Relaxed structures from a DFT study of these cases:
- bis(ethylcyclopentadienyl)ruthenium adsorbed on bare NiAl(110)
- the reaction Ru(EtCp)2 → C14H17Ru* + H* (by C-H scission; Ru(EtCp)2 = bis(ethylcyclopentadienyl)ruthenium) on bare NiAl(110)
- the reaction Ru(EtCp)2 → Ru(EtCp)* + EtCp* (Ru(EtCp)2 = bis(ethylcyclopentadienyl)ruthenium) on bare NiAl(110)

They can include metastable forms and reference structures, such as a clean host or a free molecule. Learned potentials proposed many of the starting structures, and made any amorphous part.

A slab (Al32C14H18Ni32Ru), relaxed in r2SCAN+rVV10 with the first 32 atoms held:
97
Lattice="11.4299 0 0 -5.7149 8.0822 0 0 0 27.5" pbc="T T F"
Al 1.429 0 6
Al 4.286 0 6
Al 7.144 0 6
Al 10.001 0 6
Ni 0 2.021 6
Ni 2.858 2.021 6
Ni 5.715 2.021 6
Ni 8.572 2.021 6
Al -1.429 4.041 6
Al 1.429 4.041 6
Al 4.286 4.041 6
Al 7.144 4.041 6
Ni -2.858 6.062 6
Ni 0 6.062 6
Ni 2.858 6.062 6
Ni 5.715 6.062 6
Ni 0 0 8.021
Ni 2.858 0 8.021
Ni 5.715 0 8.021
Ni 8.572 0 8.021
Al -1.429 2.021 8.021
Al 1.429 2.021 8.021
Al 4.286 2.021 8.021
Al 7.144 2.021 8.021
Ni -2.858 4.041 8.021
Ni 0 4.041 8.021
Ni 2.858 4.041 8.021
Ni 5.715 4.041 8.021
Al -4.286 6.062 8.021
Al -1.429 6.062 8.021
Al 1.429 6.062 8.021
Al 4.286 6.062 8.021
Al 1.431 0 10.036
Al 10 0 10.038
Ni 0.001 2.022 10.009
Ni 2.859 2.021 10.009
Ni 5.713 2.019 10.01
Ni 8.572 2.021 10.008
Al -1.429 4.041 10.041
Al 1.429 4.042 10.039
Al 4.285 4.042 10.039
Al 7.144 4.041 10.037
Ni -2.856 6.061 10.008
Ni 0 6.062 10.014
Ni 2.858 6.062 10.012
Ni 5.712 6.062 10.013
Al -1.429 8.081 10.042
Al 1.428 8.081 10.04
Ni 0.003 0.003 11.935
Ni 8.575 0 11.942
Ni 0.001 4.042 11.947
Ni 2.859 4.041 11.944
Ni 5.715 4.038 11.938
Ni 8.569 4.04 11.945
Ni -2.862 8.08 11.946
Ni -0.002 8.081 11.948
Al -1.431 2.024 12.128
Al 1.433 2.026 12.126
Al 4.283 2.017 12.136
Al 7.144 2.015 12.124
Al -4.284 6.058 12.123
Al -1.431 6.061 12.137
Al 1.431 6.063 12.137
Al 4.284 6.061 12.152
H 5.715 7.988 14.302
H 5.797 4.035 14.557
H 3.155 4.413 14.899
H 8.014 3.216 15.124
H 8.949 0.122 15.34
H -3.301 7.279 15.302
H -3.222 4.945 15.387
C 5.458 7.949 15.353
H 2.343 1.698 15.473
C 5.298 4.174 15.507
C 3.896 4.382 15.685
C 8.282 3.968 15.87
C 4.148 8.074 15.902
H 3.855 1.058 16.118
H -2.105 3.798 16.145
C 2.774 1.086 16.269
C -3.544 7.762 16.254
C -5.029 7.795 16.416
Ru 4.968 6.126 16.476
C 5.931 4.17 16.79
H -3.095 7.151 17.044
C 7.371 3.887 17.087
C 3.648 4.505 17.084
H 2.577 1.593 17.216
C 4.27 8.001 17.323
H 7.443 2.881 17.521
H 2.685 4.663 17.546
C 5.656 7.831 17.638
C 4.899 4.38 17.762
H 7.717 4.575 17.866
H 3.46 8.061 18.034
H -5.356 7.745 18.63
H 5.048 4.425 18.831

A slab (Al32C14H18Ni32Ru), relaxed in r2SCAN+rVV10 with the first 32 atoms held:
97
Lattice="11.4299 0 0 -5.7149 8.0822 0 0 0 27.5" pbc="T T F"
Al 1.429 0 6
Al 4.286 0 6
Al 7.144 0 6
Al 10.001 0 6
Ni 0 2.021 6
Ni 2.858 2.021 6
Ni 5.715 2.021 6
Ni 8.572 2.021 6
Al -1.429 4.041 6
Al 1.429 4.041 6
Al 4.286 4.041 6
Al 7.144 4.041 6
Ni -2.858 6.062 6
Ni 0 6.062 6
Ni 2.858 6.062 6
Ni 5.715 6.062 6
Ni 0 0 8.021
Ni 2.858 0 8.021
Ni 5.715 0 8.021
Ni 8.572 0 8.021
Al -1.429 2.021 8.021
Al 1.429 2.021 8.021
Al 4.286 2.021 8.021
Al 7.144 2.021 8.021
Ni -2.858 4.041 8.021
Ni 0 4.041 8.021
Ni 2.858 4.041 8.021
Ni 5.715 4.041 8.021
Al -4.286 6.062 8.021
Al -1.429 6.062 8.021
Al 1.429 6.062 8.021
Al 4.286 6.062 8.021
Al 1.43 0 10.039
Al 4.286 0 10.041
Al 7.143 0 10.04
Al 10.001 0 10.037
Ni 0.001 2.022 10.01
Ni 2.856 2.02 10.009
Ni 5.716 2.019 10.01
Ni 8.573 2.021 10.008
Al -1.428 4.042 10.04
Al 1.428 4.041 10.041
Al 4.285 4.041 10.038
Al 7.146 4.042 10.038
Ni -2.855 6.062 10.01
Ni -0.001 6.062 10.014
Ni 2.855 6.061 10.007
Ni 5.717 6.062 10.012
Ni -0.001 0 11.94
Ni 2.854 0 11.947
Ni 0 4.041 11.947
Ni 2.859 4.04 11.945
Ni 5.716 4.036 11.938
Ni 8.571 4.04 11.943
Ni 0.002 8.081 11.947
Ni 2.86 8.079 11.943
Al -1.431 2.023 12.129
Al 1.43 2.022 12.136
Al 4.283 2.014 12.127
Al 7.149 2.015 12.13
Al -4.28 6.064 12.137
Al -1.431 6.062 12.139
Al 1.429 6.06 12.134
Al 4.283 6.06 12.12
H 5.69 4.15 14.296
H 5.562 7.947 14.5
H 2.981 7.168 14.97
H 8.71 1.579 15.321
H 3.103 4.327 15.291
C 5.887 4.148 15.361
H 8.106 4.43 15.462
H 7.11 0.893 15.62
C 5.6 7.833 15.576
H 3.337 2.664 15.77
C 8.143 0.911 15.976
C 7.166 4.296 15.977
C 3.039 7.591 15.98
H -3.648 8.058 16.025
C 3.442 3.699 16.124
C 4.893 3.973 16.375
C 4.467 7.606 16.421
C -4.655 7.9 16.383
Ru 5.865 5.927 16.624
H 2.455 6.933 16.63
H 8.149 1.349 16.976
H 1.5 3.762 17.076
C 2.549 3.905 17.338
C 6.973 4.215 17.389
C 5.577 4.018 17.633
H 2.67 4.911 17.744
C -5.053 7.724 17.743
C 4.958 7.543 17.766
H 2.79 3.193 18.131
H 7.743 4.29 18.14
H 5.118 3.922 18.605
H 4.353 7.386 18.647
H -4.399 7.722 18.601

A slab (Al32C14H18Ni32Ru), relaxed in r2SCAN+rVV10 with the first 32 atoms held:
97
Lattice="11.4299 0 0 -5.7149 8.0822 0 0 0 27.5" pbc="T T F"
Al 1.429 0 6
Al 4.286 0 6
Al 7.144 0 6
Al 10.001 0 6
Ni 0 2.021 6
Ni 2.858 2.021 6
Ni 5.715 2.021 6
Ni 8.572 2.021 6
Al -1.429 4.041 6
Al 1.429 4.041 6
Al 4.286 4.041 6
Al 7.144 4.041 6
Ni -2.858 6.062 6
Ni 0 6.062 6
Ni 2.858 6.062 6
Ni 5.715 6.062 6
Ni 0 0 8.021
Ni 2.858 0 8.021
Ni 5.715 0 8.021
Ni 8.572 0 8.021
Al -1.429 2.021 8.021
Al 1.429 2.021 8.021
Al 4.286 2.021 8.021
Al 7.144 2.021 8.021
Ni -2.858 4.041 8.021
Ni 0 4.041 8.021
Ni 2.858 4.041 8.021
Ni 5.715 4.041 8.021
Al -4.286 6.062 8.021
Al -1.429 6.062 8.021
Al 1.429 6.062 8.021
Al 4.286 6.062 8.021
Al 1.43 0.001 10.037
Al 4.287 0 10.041
Al 7.143 0.001 10.037
Al 10.001 0.002 10.04
Ni 0.001 2.023 10.01
Ni 2.855 2.02 10.009
Ni 5.717 2.02 10.008
Ni 8.572 2.023 10.009
Al -1.429 4.042 10.041
Al 1.428 4.042 10.039
Al 4.286 4.042 10.039
Al 7.144 4.042 10.038
Ni -2.855 6.062 10.009
Ni -0.001 6.062 10.009
Ni 2.858 6.063 10.015
Ni 5.713 6.063 10.015
Ni 2.855 0.002 11.945
Ni 5.719 0.002 11.946
Ni 0.001 4.041 11.946
Ni 2.857 4.044 11.942
Ni 5.716 4.045 11.942
Ni 8.571 4.041 11.946
Ni -5.713 8.081 11.941
Ni 2.855 8.08 11.941
Al -1.429 2.02 12.132
Al 1.428 2.021 12.135
Al 4.287 2.021 12.116
Al 7.145 2.021 12.131
Al -4.279 6.062 12.123
Al -1.429 6.063 12.133
Al 1.423 6.062 12.126
Al 4.286 6.063 12.149
H 4.386 2.213 14.805
H 5.343 7.387 15.106
H 2.671 7.01 15.246
H 6.786 2.6 15.318
C 3.425 6.243 15.34
C 4.842 6.443 15.262
H 6.538 4.989 15.413
C 5.473 5.169 15.426
C 4.457 4.174 15.607
H 2.226 4.373 15.638
C 3.193 4.847 15.552
C 4.664 2.701 15.753
C 6.089 2.306 16.108
H 6.171 1.226 16.236
H 3.962 2.306 16.494
H 6.41 2.793 17.032
Ru 4.342 5.649 17.224
H 2.394 2.979 18.074
H 6.023 7.516 18.715
H 3.358 7.928 18.759
H 4.784 2.679 18.935
C 5.266 6.76 18.857
C 3.856 6.978 18.88
C 5.495 5.363 19.048
C 2.633 2.743 19.113
H 6.459 4.878 19.083
C 3.219 5.717 19.089
H 2.568 1.663 19.247
C 4.23 4.707 19.195
H 2.155 5.553 19.151
C 4.023 3.251 19.476
H 1.868 3.201 19.743
H 4.209 3.067 20.541

A slab (Al32C14H18Ni32Ru), relaxed in r2SCAN+rVV10 with the first 32 atoms held:
97
Lattice="11.4299 0 0 -5.7149 8.0822 0 0 0 27.5" pbc="T T F"
Al 1.429 0 6
Al 4.286 0 6
Al 7.144 0 6
Al 10.001 0 6
Ni 0 2.021 6
Ni 2.858 2.021 6
Ni 5.715 2.021 6
Ni 8.572 2.021 6
Al -1.429 4.041 6
Al 1.429 4.041 6
Al 4.286 4.041 6
Al 7.144 4.041 6
Ni -2.858 6.062 6
Ni 0 6.062 6
Ni 2.858 6.062 6
Ni 5.715 6.062 6
Ni 0 0 8.021
Ni 2.858 0 8.021
Ni 5.715 0 8.021
Ni 8.572 0 8.021
Al -1.429 2.021 8.021
Al 1.429 2.021 8.021
Al 4.286 2.021 8.021
Al 7.144 2.021 8.021
Ni -2.858 4.041 8.021
Ni 0 4.041 8.021
Ni 2.858 4.041 8.021
Ni 5.715 4.041 8.021
Al -4.286 6.062 8.021
Al -1.429 6.062 8.021
Al 1.429 6.062 8.021
Al 4.286 6.062 8.021
Al 1.427 0 10.04
Al 10.002 0 10.041
Ni 0.002 2.021 10.011
Ni 2.855 2.021 10.01
Ni 5.715 2.021 10.007
Ni 8.572 2.02 10.009
Al -1.428 4.041 10.04
Al 1.429 4.042 10.04
Al 4.287 4.042 10.04
Al 7.142 4.041 10.039
Ni -2.86 6.06 10.01
Ni 0 6.061 10.011
Ni 2.86 6.061 10.011
Ni 5.714 6.062 10.012
Al -1.43 8.081 10.037
Al 1.43 8.081 10.039
Ni 0 0 11.947
Ni 2.857 -0.001 11.942
Ni 8.573 0.001 11.945
Ni 0.001 4.043 11.946
Ni 2.857 4.04 11.945
Ni 5.716 4.039 11.947
Ni 8.569 4.039 11.944
Ni -0.001 8.079 11.941
Al -1.425 2.023 12.124
Al 1.428 2.021 12.138
Al 4.284 2.021 12.119
Al 7.142 2.018 12.126
Al -4.288 6.063 12.135
Al -1.432 6.058 12.128
Al 1.433 6.06 12.132
Al 4.286 6.061 12.141
H -0.104 7.935 14.518
H 8.894 1.328 14.901
H 4.855 2.522 15.017
H 7.245 3.58 14.993
H 3.279 1.801 15.275
H -1.835 4.412 15.283
H -2.995 5.737 15.436
C -0.228 7.927 15.594
C 4.201 2.101 15.792
C -2.653 4.804 15.894
C 8.732 1.414 15.967
C 7.639 3.786 15.995
H 0.71 5.984 16.198
H 3.489 4.071 16.329
C 4.853 0.878 16.358
C 0.207 6.897 16.481
C 8.09 2.51 16.629
H 6.814 4.211 16.574
H 3.902 7.593 16.749
C 3.873 3.175 16.82
C 9.113 0.445 16.945
H -2.249 5.045 16.88
Ru 6.945 0.674 16.976
H 4.762 3.45 17.391
H 3.114 2.829 17.524
C 4.908 0.473 17.732
C -0.151 7.287 17.807
C 8.083 2.205 18.03
C 8.713 0.937 18.225
H 4.519 1.031 18.57
H 0.039 6.724 18.708
H 7.674 2.837 18.804
H 8.859 0.438 19.171

A slab (Al32C14H18Ni32Ru), relaxed in r2SCAN+rVV10 with the first 32 atoms held:
97
Lattice="11.4299 0 0 -5.7149 8.0822 0 0 0 27.5" pbc="T T F"
Al 1.429 0 6
Al 4.286 0 6
Al 7.144 0 6
Al 10.001 0 6
Ni 0 2.021 6
Ni 2.858 2.021 6
Ni 5.715 2.021 6
Ni 8.572 2.021 6
Al -1.429 4.041 6
Al 1.429 4.041 6
Al 4.286 4.041 6
Al 7.144 4.041 6
Ni -2.858 6.062 6
Ni 0 6.062 6
Ni 2.858 6.062 6
Ni 5.715 6.062 6
Ni 0 0 8.021
Ni 2.858 0 8.021
Ni 5.715 0 8.021
Ni 8.572 0 8.021
Al -1.429 2.021 8.021
Al 1.429 2.021 8.021
Al 4.286 2.021 8.021
Al 7.144 2.021 8.021
Ni -2.858 4.041 8.021
Ni 0 4.041 8.021
Ni 2.858 4.041 8.021
Ni 5.715 4.041 8.021
Al -4.286 6.062 8.021
Al -1.429 6.062 8.021
Al 1.429 6.062 8.021
Al 4.286 6.062 8.021
Al 7.143 0 10.039
Al 10.001 0 10.039
Ni 0.002 2.02 10.005
Ni 2.857 2.017 10.009
Ni 5.713 2.02 10.004
Ni 8.572 2.022 10.01
Al -1.428 4.042 10.038
Al 1.43 4.041 10.04
Al 4.285 4.041 10.04
Al 7.143 4.043 10.038
Ni -2.857 6.061 10.014
Ni 0.002 6.061 10.011
Ni 2.857 6.061 10.016
Ni 5.712 6.062 10.012
Al -4.286 8.081 10.04
Al -1.428 8.081 10.04
Ni 2.858 0 11.946
Ni 5.718 0.001 11.947
Ni 8.571 0.008 11.944
Ni 11.427 0 11.943
Ni -2.858 4.042 11.945
Ni 0.002 4.044 11.941
Ni 2.857 4.043 11.946
Ni 5.713 4.045 11.941
Al -1.421 2.028 12.121
Al 1.426 2.018 12.125
Al 4.288 2.018 12.125
Al 7.136 2.029 12.117
Al -4.287 6.063 12.132
Al -1.427 6.063 12.135
Al 1.426 6.066 12.144
Al 4.288 6.067 12.146
H 8.509 0.585 14.458
H 6.173 0.283 15.192
H 1.969 3.561 15.322
H 4.637 3.984 15.262
C 3.872 4.742 15.338
C 2.463 4.519 15.366
C 1.816 5.793 15.438
C 4.094 6.156 15.394
H 5.057 6.648 15.387
C 8.32 0.212 15.48
H 0.749 5.955 15.483
C 2.822 6.818 15.468
C 6.924 0.636 15.906
H 6.846 1.724 15.952
H 9.079 0.686 16.109
H 6.672 0.228 16.888
Ru 3.065 5.522 17.209
H 10.819 0.121 17.563
C 10.683 0.485 18.583
H 8.527 0.593 18.598
H -0.652 1.572 18.575
H 4.091 3.395 18.937
H 1.444 3.897 19.027
C 3.632 4.371 18.975
C 2.23 4.636 19.021
C 4.317 5.624 18.988
H 5.387 5.755 18.959
C 3.345 6.676 19.045
C 9.324 0.065 19.131
C 2.056 6.053 19.064
H 1.111 6.573 19.112
H 0.068 0.087 19.19
H 9.244 0.378 20.179

A slab (Al32C14H18Ni32Ru), relaxed in r2SCAN+rVV10 with the first 32 atoms held:
97
Lattice="11.4299 0 0 -5.7149 8.0822 0 0 0 27.5" pbc="T T F"
Al 1.429 0 6
Al 4.286 0 6
Al 7.144 0 6
Al 10.001 0 6
Ni 0 2.021 6
Ni 2.858 2.021 6
Ni 5.715 2.021 6
Ni 8.572 2.021 6
Al -1.429 4.041 6
Al 1.429 4.041 6
Al 4.286 4.041 6
Al 7.144 4.041 6
Ni -2.858 6.062 6
Ni 0 6.062 6
Ni 2.858 6.062 6
Ni 5.715 6.062 6
Ni 0 0 8.021
Ni 2.858 0 8.021
Ni 5.715 0 8.021
Ni 8.572 0 8.021
Al -1.429 2.021 8.021
Al 1.429 2.021 8.021
Al 4.286 2.021 8.021
Al 7.144 2.021 8.021
Ni -2.858 4.041 8.021
Ni 0 4.041 8.021
Ni 2.858 4.041 8.021
Ni 5.715 4.041 8.021
Al -4.286 6.062 8.021
Al -1.429 6.062 8.021
Al 1.429 6.062 8.021
Al 4.286 6.062 8.021
Al 1.416 0 10.024
Al 4.308 0.006 10.04
Al 7.134 0.007 10.007
Al 10.006 0 10.014
Ni 2.871 1.993 9.987
Ni 5.724 2.025 10.015
Al -1.44 4.049 10.041
Al 4.279 4.037 10.017
Ni 0.04 6.045 10.034
Ni -2.875 6.053 10.02
Ni 2.863 6.072 10.027
Ni 5.68 6.062 10.023
Ni -0.03 2.031 10.062
Ni 8.585 2.036 10.082
Al 1.429 4.028 10.054
Al 7.15 4.046 10.065
Ni 11.413 0.004 11.942
Ni 8.562 0.07 11.919
Ni 2.898 3.998 11.917
Ni 5.661 4.04 11.936
Ni -2.874 8.081 11.928
Ni 5.782 0.009 11.984
Ni -0.031 4.035 12.004
Al -1.421 6.165 11.978
Al 1.476 1.996 12.065
Al 4.295 1.992 12.142
Al 7.127 2.046 12.131
Ni -2.844 4.097 12.059
Al 1.446 6.029 12.129
Al 7.099 6.084 12.076
Al 10.003 1.978 12.205
Al 4.272 6.061 12.211
H -0.12 4.182 13.838
C -1.078 3.619 13.933
Ru 2.729 7.143 14.036
C -2.353 4.31 14.132
H -2.393 5.388 14.268
H 6.311 4.069 14.536
C -1.159 2.379 14.628
H 1.914 4.397 14.649
H -0.355 1.662 14.728
H -0.463 6.194 14.851
C 8.274 3.465 14.965
H 4.491 5.019 14.981
C 2.275 5.305 15.11
C 9.003 2.315 15.24
C 3.658 5.632 15.287
C 6.899 3.8 15.43
H 6.124 1.786 15.54
C 1.481 6.354 15.682
H 8.646 1.479 15.811
C -0.004 6.412 15.817
H 6.928 4.71 16.045
C 3.725 6.879 15.976
H -0.294 7.438 16.058
C 6.193 2.676 16.173
C 2.39 7.303 16.232
H 4.63 7.408 16.237
H 5.178 2.968 16.449
H -0.284 4.41 16.616
H 7.796 0.108 16.764
C -0.527 5.442 16.877
H -1.613 5.514 16.959
H 6.722 2.406 17.091
H -0.093 5.659 17.855

A slab (Al32C14H18Ni32Ru), relaxed in r2SCAN+rVV10 with the first 32 atoms held:
97
Lattice="11.4299 0 0 -5.7149 8.0822 0 0 0 27.5" pbc="T T F"
Al 1.429 0 6
Al 4.286 0 6
Al 7.144 0 6
Al 10.001 0 6
Ni 0 2.021 6
Ni 2.857 2.021 6
Ni 5.715 2.021 6
Ni 8.572 2.021 6
Al -1.429 4.041 6
Al 1.429 4.041 6
Al 4.286 4.041 6
Al 7.144 4.041 6
Ni -2.857 6.062 6
Ni 0 6.062 6
Ni 2.857 6.062 6
Ni 5.715 6.062 6
Ni 0 0 8.021
Ni 2.857 0 8.021
Ni 5.715 0 8.021
Ni 8.572 0 8.021
Al -1.429 2.021 8.021
Al 1.429 2.021 8.021
Al 4.286 2.021 8.021
Al 7.144 2.021 8.021
Ni -2.857 4.041 8.021
Ni 0 4.041 8.021
Ni 2.858 4.041 8.021
Ni 5.715 4.041 8.021
Al -4.286 6.062 8.021
Al -1.429 6.062 8.021
Al 1.429 6.062 8.021
Al 4.286 6.062 8.021
Al 4.28 0.001 10.046
Al 10.004 0.008 10.044
Ni 0.008 2.02 10.005
Ni 5.697 2.017 10.008
Ni 8.587 2.032 10.005
Al -1.421 4.048 10.042
Al 4.295 4.055 10.016
Al 7.135 4.058 9.998
Ni 0.019 6.035 10.004
Ni -2.869 6.093 10.03
Ni 2.856 6.063 10.009
Ni 5.71 6.101 10.024
Al 1.435 8.08 9.988
Al 1.43 0.02 10.091
Ni 2.847 2.029 10.113
Al 1.419 4.035 10.051
Ni 2.9 4.06 11.907
Ni 5.73 4.062 11.921
Ni 8.51 4.077 11.902
Ni 0.077 8.057 11.888
Ni 2.799 8.068 11.914
Ni 11.381 0.004 12.019
Al 7.137 2.031 12.033
Ni 0.003 4.025 12.017
Al -1.389 6.026 12.05
Ni -2.807 8.056 12.039
Al 9.951 2.031 12.074
Al 1.436 6.039 12.132
Al 4.278 6.068 12.128
Al 7.108 6.067 12.11
Al 1.415 2.046 12.214
Al 4.345 2.055 12.156
H -2.76 7.835 13.924
C 3.096 0.852 13.996
Ru -0.216 1.92 14.205
H 5.283 0.917 14.399
C 4.337 1.447 14.386
H 8.397 2.897 14.391
C 2.033 1.729 14.457
H 5.736 3.873 14.685
H -1.773 5.167 14.843
H 8.888 0.276 14.875
H 1.211 1.03 14.89
C 9.226 2.493 14.955
H 0.713 5.252 15.05
C 4.058 2.665 15.075
C 2.682 2.815 15.132
C 9.462 1.112 15.248
H 3.94 5.444 15.427
C 5.1 3.621 15.549
H 2.169 3.674 15.536
C -1.241 3.298 15.659
C -1.275 4.79 15.743
C 0.077 5.466 15.912
H -0.043 6.549 15.982
C 10.588 1.052 16.116
C 4.551 4.904 16.156
H 5.761 3.112 16.262
C -0.401 2.4 16.364
H 11.017 0.153 16.534
H 5.366 5.561 16.462
H -1.928 5.054 16.585
H 0.589 5.13 16.816
H 0.452 2.674 16.967
H 3.93 4.702 17.032
